Calculated properties

With PBE0-D3(BJ)/SMD//B3LYP-D4, we obtain for Ge–Si bond cleavage in GeH(SiH3)2-SiH3 (SiGe cluster model) by OH⁻ and N(CH3)4⁺ in aqueous solution (with 3 extra waters treated explicitly, 1 mol L⁻¹ preassembled etchant, via an associative path other than the lowest path identified) (remark: this method missed its lab check; the vibrations don't confirm a saddle; ωB97M-V's barriers for Ge and SiGe are far above those from measured etch rates) a ΔG‡(25 °C, largest rise from reactants or any earlier minimum) of 115.9 kJ/mol.

With ωB97M-V/SMD//B3LYP-D4, we obtain for H3PO4 attack on a Ge(SiH3)3-OH cluster representing SiGe with Ge–O bond rupture in aqueous medium (3 additional explicit waters, etchant concentration 1 mol/L, associative mechanism, alternative to the lowest-energy path located) (remark: this method missed its lab check; rough, as a constrained structure stands in for a saddle) a ΔG‡(25 °C, largest rise from reactants or any earlier minimum) of 50.4 kJ/mol.

Calculations on the aqueous oxidation of the Si-Si bond of SiH2-SiH2 in the ring SiH2(SiH2)4 (a cluster model of amorphous silicon) by peracetic acid (3 additional explicit water molecules, 1 M etchant, single-step oxidation, alternative to the lowest pathway found) with ωB97M-V/SMD//B3LYP-D4 (remark: this method missed its lab check) yield a ΔG‡(25 °C, largest rise from reactants or any earlier minimum) of 109.6 kJ/mol.

Calculations on the aqueous cleavage of the Si-H bond of SiH(NH2)2-H (a cluster model of hydrogen-rich nitride or polysilazane) by water (3 further explicit waters, in pure water, an alternative to the lowest path found, associative path) with DLPNO-CCSD(T)/CBS//B3LYP-D4 plus ωB97M-V/SMD solvation (remark: this method missed its lab check) yield a ΔG‡(25 °C, largest rise from reactants or any earlier minimum) of 92.5 kJ/mol.

Calculations on the aqueous-phase oxidation of the silicon–germanium bond in SiH(OH)2-GeH3 (a model cluster for SiGe) using H2O2 as the oxidant along with NH3 (3 extra waters included explicitly, relative to the preassociated etchant at 1 M, multistep oxidation path) with ωB97M-V/C-PCM//B3LYP-D4 (remark: this method missed its lab check; ωB97M-V's barriers for Ge and SiGe are far above those from measured etch rates) yield a ΔG‡(25 °C, largest rise from reactants or any earlier minimum) of 51.5 kJ/mol and a base-10 logarithm of the per-bond Eyring rate in s⁻¹ at 25 °C and a pre-associated etchant concentration of 1 mol L⁻¹ of 3.8.

Calculations on Si–O bond cleavage in Si(CH2CH2CF3)(CH3)2-OSiH3 (silylated oxide or low-k film cluster model) by HF2⁻ in aqueous solution (3 additional explicit H₂O, etchant at 1 mol L⁻¹, associative reaction path) with r2SCAN-D4/SMD//B3LYP-D4 (remark: this method missed its lab check) yield a ΔG‡(25 °C, largest rise from reactants or any earlier minimum) of 84.2 kJ/mol and a log10 of the reaction rate per bond in 1/s from the Eyring equation at 25 °C with 1 M etchant of -2.0.

With LC-ωPBE-D3(BJ)/SMD//B3LYP-D4, we obtain for the wet-etch step in which aqueous OH⁻ breaks the W-O bond of the WO3 cluster model WO2(OH)-OWO2OH (1 extra explicit H2O, 1 M etchant, hydrolysis) (remark: this method missed its lab check; the metal has fewer neighbors than in many solids, so may react far more easily than its film; the metal may hold too few waters; with so few waters the barrier may be far off; ωB97M-V's barriers on metals are below measured ones; forms with a further bridge, which can be much lower, were left out) a ΔG‡(25 °C, largest rise from reactants or any earlier minimum) of 29.4 kJ/mol and a log10 of the reaction rate per bond in 1/s from the Eyring equation at 25 °C with 1 M etchant of 7.6.

Calculations on acidic Sc–O hydrolysis (cluster: ScCl2(H2O)-OSc(OH)2(H2O), model for: Sc2O3, etchant: aq. H3O⁺) (explicit solvation by 3 extra waters, 1 molar etchant, hydrolytic mechanism) with LC-ωPBE-D3(BJ)/SMD//B3LYP-D4 (remark: this method missed its lab check; the metal has fewer neighbors than in many solids, so may react far more easily than its film; the metal may hold too few waters; ωB97M-V's barriers on metals are below measured ones; forms with a further bridge, which can be much lower, were left out) yield a ΔG‡(25 °C, largest rise from reactants or any earlier minimum) of 56.3 kJ/mol and a log10 of the reaction rate per bond in 1/s from the Eyring equation at 25 °C with 1 M etchant of 2.9.

With ωB97M-V/C-PCM//B3LYP-D4, we obtain for the aqueous cleavage of the Si-Si bond of SiF3-SiF3 (a cluster model of silicon) by HF (3 further explicit waters, etchant at 1 mol/L, associative path) (remark: this method missed its lab check; rough, as its top isn't a saddle) a ΔG‡(25 °C, largest rise from reactants or any earlier minimum) of 60.4 kJ/mol and a log10 of the reaction rate per bond in 1/s from the Eyring equation at 25 °C with 1 M etchant of 2.2.

With LC-ωPBE-D3(BJ)/SMD//B3LYP-D4, we obtain for Ge-Ge bond cleavage in GeH2(GeH3)-GeH3 (a cluster model of germanium) by OH⁻ in aqueous solution (1 further explicit water, etchant at 1 mol/L, direct path with no adduct) (remark: this method missed its lab check; with so few waters the barrier may be far off; ωB97M-V's barriers for Ge and SiGe are far above those from measured etch rates) a ΔG‡(25 °C, largest rise from reactants or any earlier minimum) of 98.6 kJ/mol and a log10 of the reaction rate per bond in 1/s from the Eyring equation at 25 °C with 1 M etchant of -4.5.

With ωB97M-V/SMD//B3LYP-D4, we obtain for aqueous-phase oxidation of the Ge-Ge bond of Ge(GeH3)3-GeH3 (Ge cluster model) by PAA + HF (3 extra waters included explicitly, relative to the preassociated etchant at 1 M, single-step oxidation path) (remark: this method missed its lab check; B3LYP-D4 and ωB97M-V disagree, so the saddle may be misplaced; probably too high, as this functional overestimates saddles with a long O-O bond; ωB97M-V's barriers for Ge and SiGe are far above those from measured etch rates) a ΔG‡(25 °C, largest rise from reactants or any earlier minimum) of 151.5 kJ/mol and a base-10 logarithm of the per-bond Eyring rate in s⁻¹ at 25 °C and a pre-associated etchant concentration of 1 mol L⁻¹ of -13.8.

Calculations on Ge–N bond cleavage in GeF3-NHGe(OH)3 (a cluster model of the oxidized germanium nitride surface) by F⁻ in aqueous solution (3 additional explicit waters, etchant concentration 1 mol/L, associative mechanism, alternative to the lowest-energy path located) with LC-ωPBE-D3(BJ)/SMD//B3LYP-D4 (remark: this method missed its lab check) yield a ΔG‡(25 °C, largest rise from reactants or any earlier minimum) of 51.8 kJ/mol.

Calculations on H3PO4 attack on a HfF3-OHf(OH)3 cluster representing HfO2 with Hf–O bond rupture in aqueous medium (3 added explicit waters, c(etchant) = 1 mol/L, via initial addition of the new group to the metal) with ωB97M-V/C-PCM//B3LYP-D4 (remark: this method missed its lab check; the metal has fewer neighbors than in many solids, so may react far more easily than its film; the metal may hold too few waters; ωB97M-V's barriers on metals are below measured ones; forms with a further bridge, which can be much lower, were left out) yield a ΔG‡(25 °C, largest rise from reactants or any earlier minimum) of 62.1 kJ/mol and a log10 of the reaction rate per bond in 1/s from the Eyring equation at 25 °C with 1 M etchant of 1.9.

Calculations on the aqueous cleavage of the Sn-O bond of Sn(CH3)(OH)2-OSn(OH)2CH3 (a cluster model of a tin-oxo resist) by HF (3 further explicit waters, etchant at 1 mol/L, a path on which the metal first binds the new group) with LC-ωPBE-D3(BJ)/SMD//B3LYP-D4 (remark: this method missed its lab check; the metal has fewer neighbors than in many solids, so may react far more easily than its film; the metal may hold too few waters; ωB97M-V's barriers on metals are below measured ones; forms with a further bridge, which can be much lower, were left out) yield a ΔG‡(25 °C, largest rise from reactants or any earlier minimum) of 26.2 kJ/mol and a log10 of the reaction rate per bond in 1/s from the Eyring equation at 25 °C with 1 M etchant of 8.2.

Calculations on hydrolysis of the Si–N bond in the silicon nitride cluster model SiF3-N(SiH3)2 by water in aqueous solution (2 additional explicit water molecules, pure water, associative mechanism) with ωB97M-V/SMD//B3LYP-D4 (remark: this method missed its lab check; ωB97M-V's Si-N barriers are far below those from measured etch rates) yield a ΔG‡(25 °C, largest rise from reactants or any earlier minimum) of 40.9 kJ/mol and a log10 of the pseudo-first-order Eyring rate constant per bond in s⁻¹ at 25 °C in pure water of 5.6.

Calculations on the acidic hydrolysis of GeH3-H with H3O⁺ in aqueous solution (Ge–H bond scission) (3 additional explicit water molecules, 1 M etchant, direct pathway without adduct formation) with ωB97M-V/SMD//B3LYP-D4 (remark: this method missed its lab check; ωB97M-V's barriers for Ge and SiGe are far above those from measured etch rates) yield a ΔG‡(25 °C, largest rise from reactants or any earlier minimum) of 144.4 kJ/mol, a log10 of the reaction rate per bond in 1/s from the Eyring equation at 25 °C with 1 M etchant of -12.5 and a dilute-limit log k at 25 °C (k = second-order Eyring rate constant per bond in M⁻¹ s⁻¹) of -12.5.

With ωB97M-V/SMD//B3LYP-D4, we obtain for the aqueous cleavage of the Si-O bond of Si(OSiH3)2(O⁻)-OSiH3 (a cluster model of SiO2 in an alkali) by F⁻ (3 further explicit waters, etchant at 1 mol/L, associative path) (remark: this method missed its lab check; a structure keeps a stray imaginary mode; continuum solvation is poor at so high a charge) a ΔG‡(25 °C, largest rise from reactants or any earlier minimum) of 75.2 kJ/mol, a log10 of the reaction rate per bond in 1/s from the Eyring equation at 25 °C with 1 M etchant of -0.4 and a dilute-limit log k at 25 °C (k = second-order Eyring rate constant per bond in M⁻¹ s⁻¹) of -0.4.

Calculations on the aqueous cleavage of the Si-H bond of Si(OSiH3)2(SiH3)-H (a cluster model of silicon's native oxide) by HF2⁻ (3 further explicit waters, etchant at 1 mol/L, associative path) with ωB97M-V/SMD//B3LYP-D4 (remark: this method missed its lab check) yield a ΔG‡(25 °C, largest rise from reactants or any earlier minimum) of 58.4 kJ/mol, a log10 of the reaction rate per bond in 1/s from the Eyring equation at 25 °C with 1 M etchant of 2.6 and a dilute-limit log k at 25 °C (k = second-order Eyring rate constant per bond in M⁻¹ s⁻¹) of 2.6.

With LC-ωPBE-D3(BJ)/SMD//B3LYP-D4, we obtain for the attack of aqueous OH⁻ on the SiGe cluster model SiF3-Si(GeH3)3 with cleavage of the Si–Si bond (3 additional explicit H₂O, etchant at 1 mol L⁻¹, associative reaction path) (remark: this method missed its lab check) a ΔG‡(25 °C, largest rise from reactants or any earlier minimum) of 74.9 kJ/mol and a log10 of the reaction rate per bond in 1/s from the Eyring equation at 25 °C with 1 M etchant of -0.3.

With LC-ωPBE-D3(BJ)/SMD//B3LYP-D4, we obtain for the aqueous cleavage of the Ge-Ge bond of Ge(OH)3-GeH3 (a cluster model of germanium) by OH⁻ with N(CH3)4⁺ (3 further explicit waters, etchant at 1 mol/L, its parts already together, associative path) (remark: this method missed its lab check; ωB97M-V's barriers for Ge and SiGe are far above those from measured etch rates) a ΔG‡(25 °C, largest rise from reactants or any earlier minimum) of 78.1 kJ/mol and a base-10 logarithm of the per-bond Eyring rate in s⁻¹ at 25 °C and a pre-associated etchant concentration of 1 mol L⁻¹ of -0.9.

Calculations on the wet-etch reaction in which NH3 in water breaks the Si-Si bond of silicon modeled as a Si(SiH3)2(OH)-SiH3 cluster (3 additional explicit H₂O, etchant at 1 mol L⁻¹, associative reaction path) with r2SCAN-D4/SMD//B3LYP-D4 (remark: this method missed its lab check; rough, as its top isn't a saddle) yield a ΔG‡(25 °C, largest rise from reactants or any earlier minimum) of 118.1 kJ/mol and a log10 of the reaction rate per bond in 1/s from the Eyring equation at 25 °C with 1 M etchant of -7.9.

With ωB97M-V/C-PCM//B3LYP-D4, we obtain for the breaking of the Ti-O bond in a cluster model of TiO2, Ti(OH)3-OTi(OH)3, on reaction with F⁻ in the aqueous phase (2 added explicit waters, c(etchant) = 1 mol/L, via initial addition of the new group to the metal) (remark: this method missed its lab check; the metal has fewer neighbors than in many solids, so may react far more easily than its film; the metal may hold too few waters; ωB97M-V's barriers on metals are below measured ones; forms with a further bridge, which can be much lower, were left out) a ΔG‡(25 °C, largest rise from reactants or any earlier minimum) of 36.3 kJ/mol and a log10 of the reaction rate per bond in 1/s from the Eyring equation at 25 °C with 1 M etchant of 6.4.

Calculations on the aqueous cleavage of the Si-O bond of Si(OH)F2-OSiH3 (a cluster model of SiO2) by HF (4 further explicit waters, etchant at 1 mol/L, associative path) with DLPNO-CCSD(T)/CBS//B3LYP-D4 plus ωB97M-V/SMD solvation (remark: this method missed its lab check) yield a ΔG‡(25 °C, largest rise from reactants or any earlier minimum) of 49.1 kJ/mol and a log10 of the reaction rate per bond in 1/s from the Eyring equation at 25 °C with 1 M etchant of 4.2.

With ωB97M-V/SMD//B3LYP-D4, we obtain for the aqueous cleavage of the Si-O bond of Si(OSiH3)(OH)2-OH (a cluster model of SiO2) by water (helped by H3PO4) (3 further explicit waters, etchant at 1 mol/L, an alternative to the lowest path found, associative path) (remark: this method missed its lab check; the vibrations don't confirm a saddle) a ΔG‡(25 °C, largest rise from reactants or any earlier minimum) of 80.1 kJ/mol.